First-principles data

r2SCAN run on Ge2 Ni1 in I4/mmm finished: average volume per atom = 14.8 Å³ per atom